Calculations on TaRuSb (F-43m) (+1.2% uniaxial strain along [001]) with DD-RSH-CAM yield a calculated lowest direct band-gap energy E<sub>dir</sub> of 2.248 eV.
With r2SCAN meta-GGA, we obtain for InAl<sub>2</sub>GaAs<sub>2</sub>Sb<sub>2</sub> (Pm) (+0.75% biaxial strain in the (010) plane) a calculated lowest direct band-gap energy E<sub>dir</sub> of 0.356 eV.
Calculations on Li3Ga (Fm-3m) (at 3 GPa) with HSEsol (remark: without LO-TO splitting) yield a highest phonon wavenumber at q = 0 (without LO–TO splitting) of 429 cm⁻¹.
Calculations on Rh4As4Te3S (Cm) with MACE-MPA-0 (machine-learned potential) yield a bulk modulus K of 116 GPa.
With DFT (PBEsol), we obtain for Cs<sub>4</sub>ZnAs<sub>2</sub> (R-3m) a formation energy per atom of -0.44 eV atom⁻¹.
Calculations on ScTiP2 (R-3m) (at 5 GPa) with HSE06 hybrid DFT yield a calculated E<sub>g</sub> of 0.00 eV.
With HSE06 hybrid DFT, we obtain for TiRh<sub>2</sub>NiB (P4/mmm) a bulk modulus K of 202 GPa.
Calculations on ordered PtS<sub>1.75</sub>Te<sub>0.25</sub> (R3m) (on the lattice of Mo4S7Te) with HSE06 hybrid DFT yield a calculated lowest direct band-gap energy E<sub>dir</sub> of 1.090 eV.
With DFT-LDA, we obtain for MoPd2 (Immm) a mean atomic volume of 14.2 Å³/atom.
With PET-OMAD-S (machine-learned potential), we obtain for KSnH (Ama2) (-2% biaxial strain in the (001) plane) a lowest zone-center optical phonon frequency (negative if imaginary) of 43.89 cm⁻¹.
Calculations on ScAlGe (P2<sub>1</sub>/m) with HSE06 hybrid DFT yield a mean atomic volume of 17.9 Å³/atom.
Calculations on NaBaNb<sub>2</sub>O<sub>6</sub> (P4/mmm) with r2SCAN meta-GGA yield an intrinsic resistivity at 300 K of 16.6 uOhm cm.
With rVV10, we obtain for NiCoS<sub>2</sub> (P-4m2) a mean atomic volume of 16.7 Å³/atom.
With MS-PBEl, we obtain for PdCuAsO (P4/nmm) a formation energy per atom of -0.28 eV atom⁻¹.
Calculations on Li2RaSnSe4 (I-42m) with mBEEF yield a mean atomic volume of 28.5 Å³/atom.
With r2SCAN meta-GGA, we obtain for Mg<sub>3</sub>Zn<sub>4</sub>Te<sub>7</sub> (R3m) a hole effective mass (harmonic mean over directions) of 0.350 m_e.